Computed values

crystal	method	remark	adatom binding energy relative to the free atom (negative = bound) [eV]
Au/Al(100) (single adatom)	r2SCAN+rVV10	this method missed its lab check on metal adatoms	-4.311
a single Al adatom on W(110) under 3% of biaxial compression	PBEsol	the same calculation in r2SCAN+rVV10 missed its lab check on metal adatoms	-4.100
Mn/Ir(111) (single adatom, 1.5% biaxial compression)	RPBE	the same calculation in r2SCAN+rVV10 missed its lab check on metal adatoms	-3.227
Sn/Rh(100) (single adatom)	r2SCAN+rVV10	this method missed its lab check on metal adatoms; the program warned about an electronic state	-5.581
a single Pt adatom on Ta(100)	RPBE	the same calculation in r2SCAN+rVV10 missed its lab check on metal adatoms	-6.831
single Mo atom adsorbed on a pseudomorphic W bilayer on Ru(0001)	r2SCAN+rVV10	this method missed its lab check on metal adatoms; probably depends on the cell's size; the added element's arrangement is assumed	-4.999
one adsorbed Na atom on the bare (100) surface of MgO	PBEsol	the same calculation in r2SCAN+rVV10 missed its lab check on metal adatoms	-0.348
isolated Pt adatom on two pseudomorphic Ag layers grown on Pt(111)	RPBE	the same calculation in r2SCAN+rVV10 missed its lab check on metal adatoms; the added element's arrangement is assumed	-3.155